CaGeSe2 (space group Pmn21)
functional: r2SCAN+SOC
valence-band spin splitting Δv: 48 meV
conduction-band spin splitting Δc: 62 meV

Rb2UPuSe4 (rubidium uranium plutonium selenide) (space group P2/m, #10)
functional: r2SCAN+rVV10
uranium site moment: 2.58 μ_B
plutonium site moment: 4.96 μ_B

YScMg2 (space group P4/mmm)
functional: DFT-r2SCAN
NN Sc–Mg separation: 3.13 angstrom
NN Y–Mg separation: 3.30 angstrom

C6H18AsCl2NSi2 (space group P-1)
functional: r2SCAN+rVV10 shifted to the HSE06 gap
direct optical absorption onset E_onset at 1 μm⁻¹: 4.93 eV
calculated absorption onset energy minus bandgap: 0.11 eV
direct optical absorption onset E_onset at 10 μm⁻¹: 5.33 eV
α_dir(589 nm): 0.00 per μm
theoretical maximum power conversion efficiency of a 0.5 μm thick solar cell from direct absorption: 0.0 %